First-principles data

monoclinic Cu₃Al (P2₁/m, monoclinic), neutral Cu-site vacancy (next to 5 Al and 7 Cu), 32-atom supercell, Cu-rich conditions by SevenNet-l3i5 (machine-learned potential) -> E_f 1.07 eV
trigonal AuFeTe₂(101̄0) surface (P3̄m1, trigonal), 3.6 Å thick film by GGA-PBEsol (remark: doubtful) -> E_vac − EF 4.60 eV
tetragonal ordered Ta₀.₅Nb₀.₅C(110) surface (P4/mmm, tetragonal), 6.7 Å thick film by PBE+SOC -> E_vac − EF 3.44 eV
chalcopyrite CuGaSe₂ by DFT-LDA (remark: doubtful: it includes the strain energy of another functional's geometry) -> formation energy per atom -0.41 eV atom⁻¹; vs lab value: formation enthalpy = -316.6 kJ/mol
L12 TaCo₃(111) surface (Pm3̄m, cubic), 10.5 Å thick film by GGA-PBEsol -> E_vac − EF 5.01 eV
NaYS2 (R-3m), Bi substituting for Y, 1 in 7 by PET-OMat-S (machine-learned potential) -> substitution energy 4.50 eV
monoclinic InGa₅P₃As₃ (Cm, monoclinic) by GGA-PBEsol -> mass density 4.869 g cm⁻³, mean NN distance 2.401 Å, a-axis lattice constant 14.73 Å, cell length b 3.965 Å, unit-cell edge length c 9.484 Å, conventional-cell β 106.0 degrees
WMo (Cmmm), (010) surface, 9.0 Å film by r²SCAN -> surface energy σ 3.28 J/m²